First-principles data

orthorhombic CaZrO3 in Pnma by diffusion Monte Carlo on cohesion (with LDA's fixed nodes) => cohesive energy by diffusion Monte Carlo 6.88 eV per atom
Ba3LaBi3 in R3c by DFT-HSE06 => calculated least direct gap 1.02 eV
molybdenum trifluoride in R$\bar{3}$c, transition: Néel by r²SCAN fit to orders => mean-field Néel temperature by the fit to orders 186 K, Curie-Weiss temperature by the fit to orders -185 K, magnon bandwidth by the fit to orders 32 meV, magnon speed by the fit to orders 11.7 km/s
W$_{2}$Be$_{2}$C$_{3}$ in P$\bar{6}$m2 by DFT-r2SCAN => density 11.46 g/cm³, energy above competing phases 16 meV/atom, cohesive energy 6.83 eV/atom, states at Fermi level 0.06 per eV per atom
Na2ZnS2 in I-42d by r²SCAN, on the structure from r²SCAN+rVV10, of the electrons alone, at long wavelengths => refractive index in r2SCAN 2.070, birefringence in r2SCAN 0.016
ScZnSi in Pnma by DFT-r2SCAN => density 4.65 g/cm³, energy above competing phases 4 meV/atom, cohesive energy 3.98 eV/atom, states at Fermi level 0.56 per eV per atom
BaSn$_{2}$Sb$_{2}$ in R$\bar{3}$m by DFT-r2SCAN => density 5.90 g/cm³, energy above competing phases 8 meV/atom, cohesive energy 3.24 eV/atom, states at Fermi level 0.008 per eV per atom
Li$_{2}$MnOSe in P4$_{2}$/mmc by DFT-r2SCAN => density 4.17 g/cm³, energy above competing phases 8 meV/atom, cohesive energy 3.97 eV/atom
Cr$_{2}$Os in Fd$\bar{3}$m by DFT-PBE => bulk modulus 301 GPa
Na7Fe3O4S4 in P-4 by DFT-r2SCAN => calculated least direct gap 1.41 eV
orthorhombic NdFe2SiC in Cmcm, #63 by DFT-PBE (remark: 4f moments left out) => magnetic moment 0.00 μB/atom
thallium tetrathiophosphate in P$\bar{1}$ by DFT-r2SCAN => formation energy -0.51 eV/atom
TlPdF$_{3}$ in Pm$\bar{3}$m by DFT-HSE06 => magnetic moment 0.00 μB/atom
LaPaO4 in P4/mmm by DFT-r2SCAN => volume 14.0 Å³/atom
tetragonal NdCu2Ge2 in I4/mmm, #139 by phonons alone in PBEsol, at 300 K => mean free path of electrons at 300 K 14.4 nm
NaHF2 in P63/mmc by rev-vdW-DF2 => magnetic moment 0.00 μB/atom
BaAgF$_{6}$ in C2/m by DFT-r2SCAN => volume 14.9 Å³/atom
Sb$_{2}$Te in Cmcm by r²SCAN+D4 => magnetic moment 0.00 μB/atom
silicon phosphide in R$\bar{3}$m by r²SCAN+rVV10 => magnetic moment 0.00 μB/atom
Ta$_{3}$Rh$_{2}$IrSn$_{3}$ in Imm2, temperature: 300, doping: 20 by r²SCAN with spin-orbit coupling => conductivity mass with 10²⁰ electrons per cm³ at 300 K 0.37 mₑ, peak power factor with electrons at 300 K for 10 fs 7.8 μW/(cm K²), peak power factor with electrons at 300 K for 10 fs along the best axis 7.9 μW/(cm K²), conductivity mass with 10²⁰ holes per cm³ at 300 K 1.38 mₑ, peak power factor with holes at 300 K for 10 fs 41.8 μW/(cm K²), peak power factor with holes at 300 K for 10 fs along the best axis 51.3 μW/(cm K²)
Lu$_{3}$GeO$_{5}$N in Cmc2$_{1}$ by DFT-PBE => volume 13.0 Å³/atom
AgCoCl$_{3}$ in C222$_{1}$ by r²SCAN+rVV10 => volume 24.6 Å³/atom
Rb$_{3}$AlF$_{6}$ in I4/m by DFT-r2SCAN => calculated least direct gap 7.32 eV
TiVO$_{4}$ in Imm2 by r²SCAN+rVV10 => volume 11.1 Å³/atom